{"formula": "(100) Fe4Pt4Ni surface", "sg": "I4/mmm", "case": "4.0 Å film", "xc": "DFT-PBEsol", "density of electronic states g(E) within roughly 0.2 eV on either side of the Fermi level [states/eV per atom]": 1.255, "largest atomic spin magnetic moment [μB]": 2.987}
{"formula": "(010) Cu2I3 surface", "sg": "Cc", "case": "6.1 Å film", "xc": "DFT-r2SCAN", "density of electronic states g(E) within roughly 0.2 eV on either side of the Fermi level [states/eV per atom]": 1.470}
{"formula": "(110) RuPtNi3Al5 surface", "sg": "P4mm", "case": "4.2 Å film", "xc": "HSE12", "remark": "doubtful", "density of electronic states g(E) within roughly 0.2 eV on either side of the Fermi level [states/eV per atom]": 0.391}
{"formula": "(10-10) CaY2Cu6 surface", "sg": "P6/mmm", "case": "12.5 Å film", "xc": "DFT-HSE06", "remark": "doubtful", "density of electronic states g(E) within roughly 0.2 eV on either side of the Fermi level [states/eV per atom]": 0.476}
{"formula": "(11-20) IrCo2AgAl4 surface", "sg": "R-3m", "case": "10.4 Å film", "xc": "DFT-HSE06", "density of electronic states g(E) within roughly 0.2 eV on either side of the Fermi level [states/eV per atom]": 0.336}
{"formula": "Pt6Ni2Al", "sg": "C2/m", "xc": "N12", "density of electronic states g(E) within roughly 0.2 eV on either side of the Fermi level [states/eV per atom]": 1.212, "degree of spin polarisation around EF [%]": -17.68, "largest atomic spin magnetic moment [μB]": 0.284}
{"formula": "Nb8In", "sg": "I4/mmm", "case": "(110) surface, 20.8 Å film", "xc": "r²SCAN+rVV10", "density of electronic states g(E) within roughly 0.2 eV on either side of the Fermi level [states/eV per atom]": 1.044}
{"formula": "BaSrPtSi", "case": "slab model of the (11-20) surface, about 11 Å thick (on the ordered crystal's own axes), with K for the outermost Ba", "xc": "HISS+SOC", "density of electronic states g(E) within roughly 0.2 eV on either side of the Fermi level [states/eV per atom]": 0.520}
{"formula": "V2MoPd", "sg": "P4/mmm", "case": "(110) surface, 10.8 Å film", "xc": "DFT (LDA)", "density of electronic states g(E) within roughly 0.2 eV on either side of the Fermi level [states/eV per atom]": 1.096}
{"formula": "(100) SrAgIn2Sn surface", "sg": "I4mm", "case": "9.2 Å film", "xc": "DFT-PBEsol", "remark": "doubtful", "density of electronic states g(E) within roughly 0.2 eV on either side of the Fermi level [states/eV per atom]": 0.536}
{"formula": "Pd5Au", "sg": "Cmmm", "xc": "r²SCAN+SOC", "density of electronic states g(E) within roughly 0.2 eV on either side of the Fermi level [states/eV per atom]": 1.623}
{"formula": "TiV2Si6", "sg": "C222", "case": "(001) surface, 6.4 Å film", "xc": "DFT-HSE06", "density of electronic states g(E) within roughly 0.2 eV on either side of the Fermi level [states/eV per atom]": 0.211, "degree of spin polarisation around EF [%]": -26.45, "largest atomic spin magnetic moment [μB]": 1.749}
{"formula": "(101) Y3RuAu2 surface", "sg": "P4/mmm", "case": "9.9 Å film", "xc": "DFT-r2SCAN", "density of electronic states g(E) within roughly 0.2 eV on either side of the Fermi level [states/eV per atom]": 0.663}
{"formula": "MgHfBi", "case": "slab model of the (100) surface, about 11 Å thick ({110} on the underlying tetragonal axes), with Hg for the outermost Mg", "xc": "DFT-PBEsol", "density of electronic states g(E) within roughly 0.2 eV on either side of the Fermi level [states/eV per atom]": 0.421}
{"formula": "PtNi2", "sg": "C2/m", "case": "(100) surface, 11.6 Å film", "xc": "DFT-PBEsol", "density of electronic states g(E) within roughly 0.2 eV on either side of the Fermi level [states/eV per atom]": 1.642, "degree of spin polarisation around EF [%]": -64.29, "largest atomic spin magnetic moment [μB]": 0.852}
{"formula": "(001) AuBiAs surface", "sg": "P2_13", "case": "9.8 Å film", "xc": "DFT-PBEsol", "density of electronic states g(E) within roughly 0.2 eV on either side of the Fermi level [states/eV per atom]": 0.330}